formula & symmetry & method & remark & result \\
\hline
SrRh2P2 & I4/mmm & r2SCAN & metallic, and in good metals electrons carry most of the heat & electronic contribution to the thermal conductivity at 300 K (Wiedemann–Franz law) 20 W m-1 K-1; Pugh's ductility index (B/G) 2.31; longitudinal wave speed cL 4.83 km s⁻¹; transverse elastic wave velocity vt 2.53 km s⁻¹; average sound velocity 2.83 km s⁻¹; θD 319 K; minimum lattice thermal conductivity 0.79 W m-1 K-1 \\
Sr2Ni2Ir & Immm, #71 & r2SCAN & - & Drude plasma frequency 3.58 eV; r.m.s. Fermi speed 4.24 ×10⁵ m/s; ρ0 × λ 18.6 ×10⁻¹⁶ Ω m²; lowest plasma frequency ωp 1.18 eV; maximum plasma frequency 5.35 eV; ρλ along the most favorable axis 8.52 ×10⁻¹⁶ Ω m² \\
Tl2Cr2TaSe6 & C2/m, #12 & HSE06 & - & calculated minimum direct band gap 0.47 eV \\
Na2YbCdSb2 & Pmc21, #26 & r2SCAN+rVV10 & - & shortest Cd–Sb distance 2.85 angstrom; shortest Na–Sb distance 3.07 angstrom; shortest Yb–Sb distance 3.12 angstrom \\
Zn2Sn3O8 & C2/m, #12 & r2SCAN & - & electron effective mass m* 0.25 m0 \\
La3Si6N11 & P4bm, #100 & r2SCAN & - & electron effective mass for density of states calculations 5.8 m0; conduction-band effective DOS at 300 K 3.5e+20 per cm³; ΔE to next CB 0.00 eV; hole effective mass 1.6 m0; mdh* 1.6 m0; effective DOS Nv (T = 300 K) 5.1e+19 per cm³ \\
Cd2PAt & I-42d, #122 & r2SCAN+rVV10 & - & mean atomic volume 33 Å^3/atom \\
Sc7Al & Fm-3m, #225 & r2SCAN & - & optical dielectric constant (real part, 633 nm) -7.7; imaginary permittivity ε″ at 633 nm 12 \\